Task: estimate the hybrid DFT (HSE06) result for orthorhombic SiC (Pmm2).
Answer: theoretical energy band gap 1.33 eV
Experiment gives SiC (3C) a band gap of 2.3 eV (indirect; same value listed for 0 K and room temperature).

Task: estimate the HSE12s result for tetragonal WTi₄C₅ (I4/m).
Answer: theoretical energy band gap 0.00 eV

Task: estimate the HSE06+D3(BJ) result for monoclinic TiPtSTe₃ (Pm).
Answer: theoretical energy band gap 0.00 eV

Q: What does evGW0@r2SCAN give for orthorhombic Al₂NP (Pmn2₁) (ε_biax = +1.5% in the (001) plane)?
A: The theoretical energy band gap is 1.56 eV.

Q: What does DFT-PBEsol give for Mg2HfTiN4 (P2/m) (+1.5% uniaxial strain along [001])?
A: The theoretical energy band gap is 0.61 eV.

Q: What does PBE0 give for cubic TiSiO₄ (F4̄3m) (ε_biax = -1.5% in the (001) plane)?
A: The theoretical energy band gap is 6.54 eV.

Q: What does PBEsol+D3 give for ZnIn2SnO6 (R3) (+1.2% uniaxial strain along [0001])?
A: The theoretical energy band gap is 1.02 eV.

Task: estimate the DSH result for orthorhombic IBr (Cmcm).
Answer: theoretical energy band gap 2.85 eV